Calculated properties

o-HfO₂ (Pca2₁), Zr_{Hf}-N_{O} associate, defect charge +1, O site with CN = 3, C1 point symmetry by RPBE at r2SCAN's lattice (remark: the structure may be metastable in r2SCAN) => bond length N-O (at the defect) 1.551 Å
monoclinic ZrO₂, N_{O}-Mg_{Zr} associate, defect charge +2, O site with CN = 3, C1 point symmetry by PBEsol at r2SCAN's lattice => bond length N-O (the shortest at the defect) 1.316 Å